The point defect As_O in magnesium oxide (neutral charge state with 1 unpaired electron) was studied in r²SCAN + T-matrix and Boltzmann transport (remark: this method missed its lab check; leaves out scattering by the defect's spin or reorientation), where its lattice thermal conductivity at 300 K for a defect concentration of 1 × 10¹⁷ cm⁻³ equals 53.7 W/(m·K), its lattice thermal conductivity at 300 K for a defect concentration of 1 × 10¹⁸ cm⁻³ equals 53.2 W/(m·K), its lattice thermal conductivity (LTC) with 1 × 10^19 defects/cm^3 at T = 300 K equals 49.0 W/(m·K), its lattice heat conductivity for 1 × 10²⁰ defects per cubic centimetre at 300 K equals 32.7 W/(m·K) and its κL at 300 K with 1 × 10²¹ defects/cm³ equals 12.5 W/(m·K). Within PBEsol (partly with r²SCAN force constants) + T-matrix and Boltzmann transport, the point defect In_Ga in α-gallium oxide (space group R3̄c) (isotropic average, with 1e20 neutral defects per cm³) (remark: the same calculation in r2SCAN missed its lab check) is found to have a lattice thermal conductivity κL at 300 K in the mass-only approximation for defect scattering of 14.8 W/(m·K) and a lattice thermal conductivity κL at 300 K including only the force-constant perturbation of the defect of 14.9 W/(m·K). Within PBEsol (partly with r²SCAN force constants) + T-matrix and Boltzmann transport, O on C's site in 4H-SiC (space group P63mc) (4H polytype, hexagonal (h) C site, charge +2, no free-carrier scattering, 1e20 defects/cm³, averaged over directions) (remark: the same calculation in r2SCAN missed its lab check on dopants that give free carriers) is found to have a lattice thermal conductivity κL at 300 K in the mass-only approximation for defect scattering of 421 W/(m·K). Within r²SCAN + T-matrix and Boltzmann transport, the point defect Asᵢ in boron nitride (space group F4̄3m) (charge state -1, free-carrier scattering neglected) (remark: this method missed its lab check on dopants that give free carriers; the defect's scattering is probably a little low) is found to have a lattice thermal conductivity at 300 K for a defect concentration of 1 × 10¹⁷ cm⁻³ of 809 W/(m·K), a lattice thermal conductivity at 300 K for a defect concentration of 1 × 10¹⁸ cm⁻³ of 767 W/(m·K), a lattice thermal conductivity (LTC) with 1 × 10^19 defects/cm^3 at T = 300 K of 577 W/(m·K) and a lattice heat conductivity for 1 × 10²⁰ defects per cubic centimetre at 300 K of 257 W/(m·K). The point defect Zn_Ga in gallium antimonide (charge state -1, free-carrier scattering neglected) was studied in HSE06 (partly with r²SCAN force constants) + T-matrix and Boltzmann transport (remark: the same calculation in r2SCAN missed its lab check on dopants that give free carriers; the defect's scattering is probably a little low), where its lattice thermal conductivity at 300 K for a defect concentration of 1 × 10¹⁷ cm⁻³ equals 40.8 W/(m·K), its lattice thermal conductivity at 300 K for a defect concentration of 1 × 10¹⁸ cm⁻³ equals 40.7 W/(m·K), its lattice thermal conductivity (LTC) with 1 × 10^19 defects/cm^3 at T = 300 K equals 40.2 W/(m·K), its lattice heat conductivity for 1 × 10²⁰ defects per cubic centimetre at 300 K equals 36.0 W/(m·K) and its κL at 300 K with 1 × 10²¹ defects/cm³ equals 22.5 W/(m·K). Within PBEsol (partly with r²SCAN force constants) + T-matrix and Boltzmann transport, the point defect Asᵢ in germanium (1E20 defects/cc, defect charge -1, free-carrier scattering off) (remark: the same calculation in r2SCAN missed its lab check on dopants that give free carriers; from a small supercell, whose images affect the defect strongly; the host's gap nearly or wholly closes in this functional) is found to have a 300 K lattice thermal conductivity with phonon MFPs boundary-limited to 20 nm of 5.00 W/(m·K), a 300 K lattice thermal conductivity with phonon MFPs boundary-limited to 100 nm of 8.32 W/(m·K) and a 300 K lattice thermal conductivity with phonon MFPs boundary-limited to 1000 nm of 12.8 W/(m·K). Within HSE06 (partly with r²SCAN force constants) + T-matrix and Boltzmann transport, the point defect I_P in indium phosphide (1E20 defects/cc, defect charge +2, free-carrier scattering off) (remark: the same calculation in r2SCAN missed its lab check on dopants that give free carriers) is found to have a lattice thermal conductivity κL at 300 K in the mass-only approximation for defect scattering of 35.8 W/(m·K). The point defect Niᵢ in zinc-blende boron arsenide (electrically neutral, 1x10^20 defects/cc) was studied in HSE06 (partly with r²SCAN force constants) + T-matrix and Boltzmann transport (remark: the same calculation in r2SCAN missed its lab check), where its 300 K lattice thermal conductivity with phonon MFPs boundary-limited to 20 nm equals 22.0 W/(m·K), its 300 K lattice thermal conductivity with phonon MFPs boundary-limited to 100 nm equals 70.3 W/(m·K) and its 300 K lattice thermal conductivity with phonon MFPs boundary-limited to 1000 nm equals 158 W/(m·K). The point defect O_N in beta-silicon nitride (N 2c site on the threefold axis, -1 charge state, free-carrier scattering neglected, defect concentration 1 × 10²⁰ cm⁻³, directionally averaged) was studied in HSE06 (partly with r²SCAN force constants) + T-matrix and Boltzmann transport (remark: the same calculation in r2SCAN missed its lab check on dopants that give free carriers; the defect's scattering is probably a little low; this method makes the pure crystal's conductivity far too high), where its lattice thermal conductivity κL at 300 K including only the force-constant perturbation of the defect equals 113 W/(m·K). Within HSE06 (partly with r²SCAN force constants) + T-matrix and Boltzmann transport, the point defect F_As in indium arsenide (defect charge +2, F in a relaxed off-site position, scattering by free carriers excluded) (remark: the same calculation in r2SCAN missed its lab check on dopants that give free carriers; the defect's scattering is probably a little low) is found to have a lattice thermal conductivity at 300 K for a defect concentration of 1 × 10¹⁷ cm⁻³ of 27.1 W/(m·K), a lattice thermal conductivity at 300 K for a defect concentration of 1 × 10¹⁸ cm⁻³ of 25.5 W/(m·K), a lattice thermal conductivity (LTC) with 1 × 10^19 defects/cm^3 at T = 300 K of 18.8 W/(m·K), a lattice heat conductivity for 1 × 10²⁰ defects per cubic centimetre at 300 K of 9.16 W/(m·K) and a κL at 300 K with 1 × 10²¹ defects/cm³ of 3.59 W/(m·K). Within HSE06 (partly with r²SCAN force constants) + T-matrix and Boltzmann transport, the point defect Naᵢ in c-boron phosphide (charge state +1, free-carrier scattering neglected) (remark: the same calculation in r2SCAN missed its lab check on dopants that give free carriers) is found to have a lattice thermal conductivity at 300 K for a defect concentration of 1 × 10¹⁷ cm⁻³ of 535 W/(m·K), a lattice thermal conductivity at 300 K for a defect concentration of 1 × 10¹⁸ cm⁻³ of 526 W/(m·K), a lattice thermal conductivity (LTC) with 1 × 10^19 defects/cm^3 at T = 300 K of 459 W/(m·K), a lattice heat conductivity for 1 × 10²⁰ defects per cubic centimetre at 300 K of 263 W/(m·K) and a κL at 300 K with 1 × 10²¹ defects/cm³ of 104 W/(m·K). Within r²SCAN + T-matrix and Boltzmann transport, interstitial Ti in C (space group Fd-3m) (neutral) (remark: this method missed its lab check) is found to have a lattice thermal conductivity at 300 K for a defect concentration of 1 × 10¹⁷ cm⁻³ of 2320 W/(m·K), a lattice thermal conductivity at 300 K for a defect concentration of 1 × 10¹⁸ cm⁻³ of 2120 W/(m·K), a lattice thermal conductivity (LTC) with 1 × 10^19 defects/cm^3 at T = 300 K of 1310 W/(m·K) and a lattice heat conductivity for 1 × 10²⁰ defects per cubic centimetre at 300 K of 490 W/(m·K).